Gd<sub>2</sub>Ru<sub>2</sub>O<sub>7</sub> (space group Fd-3m, No. 227) by r2SCAN => mean linear thermal expansion at 300 K 7.6 ppm/K, mean linear thermal expansion from 300 to 1000 K 8.8 ppm/K, fully quasi harmonic thermal expansion at 300 K 7.9 ppm/K, mean Gruneisen parameter at 300 K 1.70, thermal pressure at 300 K 4.6 MPa/K, zero point swelling 0.64 % of volume